Calculated properties

Within LAK, orthorhombic Ca3AsSb (Pmm2) is found to have an electron effective mass of 0.79 mₑ.
monoclinic sodium chromite (C2/m) was studied in RPBE (remark: doubtful), where its electron effective mass equals 1.21 mₑ.
Within rev-vdW-DF2, rhombohedral ordered In0.5Al0.5N (R3m) (on the lattice of InGaN2) is found to have an electron effective mass of 0.08 mₑ.
monoclinic TaVMoO8 (Cm) (-4.5% biaxial strain in the (100) plane) was studied in r²SCAN, where its electron effective mass equals 1.14 mₑ.
Within PBE+D3(BJ), trigonal ordered In0.75Ga0.25Se (P3m1) (+2% biaxial strain in the (10-10) plane) is found to have an electron effective mass of 0.08 mₑ.
monoclinic ordered Si0.5Ge0.5 (C2/c) (at 2 GPa) was studied in r²SCAN (remark: doubtful), where its electron effective mass equals 0.26 mₑ.
Within vdW-DF-cx, MgZn5O6 (R3) (+2% biaxial strain in the (0001) plane, other dimensions held) is found to have an electron effective mass of 0.18 mₑ.
Within LDA, hexagonal MgY2Te4 (P-6m2) is found to have an electron effective mass of 0.91 mₑ.